compound  space group  case  functional  remark  electron affinity [eV]
tetragonal Ga2SiS  I-42d  (110) slab, 7.8 Å film  HISS  -  3.8
Cd2HgS2Se  Cmc21  (100) surface, 12.6 Å film  HISS  -  4.3
cubic TlCl  Fm-3m  (001) slab, 9.5 Å film  LAK  -  2.7
Y2CF2  P-3m1  (11-20) surface, 10.9 Å film  r²SCAN  -  1.7
LiCaCoH6  F-43m  (110) surface, 4.7 Å film  HSEsol  -  1.8
Tl2ReCl6  Fm-3m  (111) surface, 16.9 Å film  r²SCAN  not the ground state  4.6
ZrP2O6F2  P-3m1  sheet, 2 layers  HSE06+D3  -  3.1
tetragonal Mg5S4Se  I4/mmm  (100) slab, 7.4 Å film  r²SCAN  -  3.1
MgY2GeO6  R-3  (11-20) surface, 10.8 Å film  HSE  -  2.2
trigonal BaBePH  P3m1  (11-20) slab, 17.9 Å film  rVV10+SOC  -  2.4
monoclinic WSSe  Pm  two-dimensional (2D) nanosheet, 1 layer  TASK  -  3.6
GeGaSbSe  -  two-dimensional (2D) nanosheet  GGA-PBEsol  doubtful  4.2